Calculated properties

Crystal & Symmetry & Functional & Mean bond length between the Nb site and its 4 nearest neighbours [Å] \\
\hline
AgNbO3 & C2/c & DFT-PBE & 1.882 \\
NiSnNb2O8 & C2/m & DFT-PBE & 1.869 \\